DFT results

gas-phase reaction Rh(CO)4 → Rh(CO)3 + CO
functional: PBE0-D3(BJ)
Rh-C bond length to the leaving ligand in the reactant: 1.929 Å
total Wiberg-Mayer bond order to the leaving ligand: 0.75
relaxed force constant of the cleaved bond, before cleavage: 210 N/m
QTAIM charge of the leaving ligand in the reactant: -0.12 e
electronic bond dissociation energy without fragment relaxation: 129 kJ/mol

gas-phase reaction Rh(thd)(CO)2 → Rh(thd)(CO) + CO, thd: 2,2,6,6-tetramethyl-3,5-heptanedionato
functional: PBE0-D3(BJ)
Rh-C bond length to the leaving ligand in the reactant: 1.838 Å
total Wiberg-Mayer bond order to the leaving ligand: 1.04
relaxed force constant of the cleaved bond, before cleavage: 338 N/m
QTAIM charge of the leaving ligand in the reactant: -0.08 e
electronic bond dissociation energy without fragment relaxation: 242 kJ/mol